With r²SCAN+D3(BJ), we obtain for rhombohedral potassium metaniobate [R3m, rhombohedral] (-4.5% biaxial strain in the (11-20) plane) an E_strained − E_unstrained of 54.46 meV atom⁻¹ and an average of the two in-plane principal stresses (tension taken as positive) of -17.04 GPa.

Calculations on C40 tantalum disilicide (+2% uniaxial strain along [11-20]) with MACE-MPA-0 (machine-learned potential) yield an E_strained − E_unstrained of 7.156 meV atom⁻¹ and a σ_uniaxial (tensile > 0) of 7.863 GPa.

With PET-OMat-S (machine-learned potential), we obtain for Nb₃B₄ [Immm, orthorhombic] (+3.6% uniaxial strain along [100], other dimensions held) an E_strained − E_unstrained of 21.24 meV atom⁻¹ and a σ_uniaxial (tensile > 0) of 16.93 GPa.

Calculations on Ga3AlSe2S2 [P3m1] (+2.4% uniaxial strain along [1-100]) with SevenNet-l3i5+D3(BJ) (machine-learned potential) yield an E_strained − E_unstrained of 3.078 meV atom⁻¹ and a σ_uniaxial (tensile > 0) of 1.784 GPa.

Calculations on RhPdNi₂Ge₂ [P4mm, tetragonal] (+1.5% uniaxial strain along [100]) with MACE-MPA-0 (machine-learned potential) yield an E_strained − E_unstrained of 0.579 meV atom⁻¹ and a σ_uniaxial (tensile > 0) of 0.932 GPa.

With DFT-r2SCAN, we obtain for NaInHfF₆ [P312, trigonal] (+2% biaxial strain in the (10-10) plane) an E_strained − E_unstrained of 0.543 meV atom⁻¹ and an average of the two in-plane principal stresses (tension taken as positive) of 0.511 GPa.

Calculations on keatite (silicon(IV) oxide) (-1.5% uniaxial strain along [110]) with DFT-PBEsol yield an E_strained − E_unstrained of 0.679 meV atom⁻¹ and a σ_uniaxial (tensile > 0) of -0.998 GPa.

With rigid-ion Morse (force field), we obtain for BaCa₅O₆ [C2/m, monoclinic] (+3% biaxial strain in the (001) plane) an E_strained − E_unstrained of 11.73 meV atom⁻¹ and an average of the two in-plane principal stresses (tension taken as positive) of 4.123 GPa.

Calculations on Ta3W2Mo [Cmmm] (+1% biaxial strain in the (100) plane) with DFT-PBEsol (remark: doubtful) yield an E_strained − E_unstrained of 3.104 meV atom⁻¹.

With DFT-PBEsol, we obtain for tetrapotassium cadmium hexachloride [R-3c, rhombohedral] (-3% biaxial strain in the (0001) plane) an E_strained − E_unstrained of 6.749 meV atom⁻¹ and an average of the two in-plane principal stresses (tension taken as positive) of -1.245 GPa.

With DFT-r2SCAN, we obtain for tantalum monophosphide [I4₁md, tetragonal] (+3% biaxial strain in the (100) plane, other dimensions held) an E_strained − E_unstrained of 39.05 meV atom⁻¹ and an average of the two in-plane principal stresses (tension taken as positive) of 12.60 GPa.

Calculations on K₆AsBi [P-6m2, hexagonal] (-1% biaxial strain in the (10-10) plane) with WC yield an E_strained − E_unstrained of 0.697 meV atom⁻¹ and an average of the two in-plane principal stresses (tension taken as positive) of -0.282 GPa.

Calculations on SrGe2I6 [C2/m] (+1% biaxial strain in the (001) plane) with rev-vdW-DF2 yield an E_strained − E_unstrained of 0.534 meV atom⁻¹ and an average of the two in-plane principal stresses (tension taken as positive) of 0.238 GPa.

Calculations on A-type lanthanum sesquioxide (+4.5% shear strain between [1-100] and [0001]) with PET-MAD-S 1.6+D3(BJ) (machine-learned potential) yield an E_strained − E_unstrained of 5.851 meV atom⁻¹ and a shear stress σ_s of 2.616 GPa.

With DFT-PBEsol, we obtain for CsSbTe₂ [R3m, rhombohedral] (+1.2% shear strain between [0001] and [11-20]) an E_strained − E_unstrained of 0.300 meV atom⁻¹ and a shear stress σ_s of 0.210 GPa.

With DFT-PBEsol, we obtain for RuInO4 [P21/c] (+3% biaxial strain in the (001) plane, other dimensions held) (remark: doubtful) an E_strained − E_unstrained of 22.92 meV atom⁻¹ and an average of the two in-plane principal stresses (tension taken as positive) of 10.35 GPa.

Calculations on In₂ZrSe₃ [P2₁/m, monoclinic] (-2.4% biaxial strain in the (010) plane) with rev-vdW-DF2 yield an E_strained − E_unstrained of 6.575 meV atom⁻¹ and an average of the two in-plane principal stresses (tension taken as positive) of -1.658 GPa.

Calculations on ZrTiGe₂O₈ [I-4, tetragonal] (-1.2% biaxial strain in the (001) plane) with DFT-r2SCAN yield an E_strained − E_unstrained of 4.516 meV atom⁻¹ and an average of the two in-plane principal stresses (tension taken as positive) of -6.106 GPa.

Calculations on barium indium oxide [Ima2, orthorhombic] (+1% biaxial strain in the (001) plane) with PET-OMat-S (machine-learned potential) yield an E_strained − E_unstrained of 1.830 meV atom⁻¹ and an average of the two in-plane principal stresses (tension taken as positive) of 1.632 GPa.

With MACE-MPA-0 (machine-learned potential), we obtain for U₄Te₃O₄ [I4/mmm, tetragonal] (+4.5% uniaxial strain along [001]) an E_strained − E_unstrained of 5.836 meV atom⁻¹ and a σ_uniaxial (tensile > 0) of -0.808 GPa.

With PET-OMat-S (machine-learned potential), we obtain for Fe₃Si₂ [R-3m, rhombohedral] (-2.25% biaxial strain in the (0001) plane, other dimensions held) an E_strained − E_unstrained of 20.28 meV atom⁻¹ and an average of the two in-plane principal stresses (tension taken as positive) of -12.21 GPa.

With DFT-HSE06, we obtain for UCoP₂ [P4/nmm, tetragonal] (+3% uniaxial strain along [001], other dimensions held) (remark: doubtful) an E_strained − E_unstrained of 10.36 meV atom⁻¹ and a σ_uniaxial (tensile > 0) of 6.730 GPa.

Calculations on BaAg₂SiO₃Se [Cmm2, orthorhombic] (-2% biaxial strain in the (100) plane) with DFT-PBEsol yield an E_strained − E_unstrained of 3.962 meV atom⁻¹ and an average of the two in-plane principal stresses (tension taken as positive) of -1.854 GPa.

Calculations on SnGe₄Si₇ [Cm, monoclinic] (-2% biaxial strain in the (010) plane) with DFT-PBEsol yield an E_strained − E_unstrained of 10.07 meV atom⁻¹ and an average of the two in-plane principal stresses (tension taken as positive) of -3.675 GPa.

Calculations on Y₅NiSe₄ [I4/m, tetragonal] (+1.6% biaxial strain in the (001) plane) with MACE-MPA-0 (machine-learned potential) yield an E_strained − E_unstrained of 5.373 meV atom⁻¹ and an average of the two in-plane principal stresses (tension taken as positive) of 2.102 GPa.

With r²SCAN+rVV10, we obtain for Mo₂SSe₂Te [P3m1, trigonal] (+2% biaxial strain in the (0001) plane) an E_strained − E_unstrained of 10.51 meV atom⁻¹ and an average of the two in-plane principal stresses (tension taken as positive) of 4.047 GPa.

Calculations on ZnNbF6 [Fm-3m] (-1.5% biaxial strain in the (001) plane) with PET-MAD-S 1.6 (machine-learned potential) yield an E_strained − E_unstrained of 5.052 meV atom⁻¹ and an average of the two in-plane principal stresses (tension taken as positive) of -3.622 GPa.

With DFT-r2SCAN, we obtain for CrPt₇ [I4/mmm, tetragonal] (-1.5% uniaxial strain along [001]) (remark: doubtful) an E_strained − E_unstrained of 1.844 meV atom⁻¹.

Calculations on MgCdGe [F-43m, cubic] (+2.25% uniaxial strain along [111], other dimensions held) with r²SCAN+D3(BJ)-ATM+SOC yield an E_strained − E_unstrained of 3.762 meV atom⁻¹ and a σ_uniaxial (tensile > 0) of 2.424 GPa.

With MEAM (force field), we obtain for CoPt₃ [Pm-3m, cubic] (-0.75% uniaxial strain along [110]) an E_strained − E_unstrained of 0.552 meV atom⁻¹ and a σ_uniaxial (tensile > 0) of -1.675 GPa.

With SevenNet-0 (machine-learned potential), we obtain for Ta₂VFe₃ [R-3m, rhombohedral] (+1.5% biaxial strain in the (0001) plane) an E_strained − E_unstrained of 4.595 meV atom⁻¹ and an average of the two in-plane principal stresses (tension taken as positive) of 3.702 GPa.

Calculations on CeY3Rh4P4 [C2] (+2% biaxial strain in the (001) plane) with DFT-PBEsol yield an E_strained − E_unstrained of 9.648 meV atom⁻¹ and an average of the two in-plane principal stresses (tension taken as positive) of 4.195 GPa.